{"formula": "TaZnGa2", "sg": "P4/mmm, no. 123", "xc": "r2SCAN", "resistivity–mean free path product along the worst axis [×10⁻¹⁶ Ω m²]": 9.01}
{"formula": "Zr5Cd3", "sg": "P4/mmm, no. 123", "xc": "r2SCAN", "resistivity–mean free path product along the worst axis [×10⁻¹⁶ Ω m²]": 60.5, "spin polarization of the current [%]": -3}
{"formula": "YCdZn", "sg": "P-62m", "xc": "r2SCAN", "resistivity–mean free path product along the worst axis [×10⁻¹⁶ Ω m²]": 37.0}
{"formula": "Nb12Bi3Sb", "sg": "Pmmm, no. 47", "xc": "r2SCAN", "resistivity–mean free path product along the worst axis [×10⁻¹⁶ Ω m²]": 41.4}
{"formula": "ZrTiRh6", "sg": "P63/mmc, no. 194", "xc": "r2SCAN", "resistivity–mean free path product along the worst axis [×10⁻¹⁶ Ω m²]": 9.93}
{"formula": "Sr2PtCmO6", "sg": "P21/c, no. 14", "xc": "r2SCAN", "resistivity–mean free path product along the worst axis [×10⁻¹⁶ Ω m²]": 54.2, "spin polarization of the current [%]": 100}
{"formula": "Sc6TeSe2S3", "sg": "C2/m, no. 12", "xc": "r2SCAN", "resistivity–mean free path product along the worst axis [×10⁻¹⁶ Ω m²]": 58.8}
{"formula": "Zr2NiPdAg2In2", "sg": "P-4m2, no. 115", "xc": "r2SCAN", "resistivity–mean free path product along the worst axis [×10⁻¹⁶ Ω m²]": 20.7}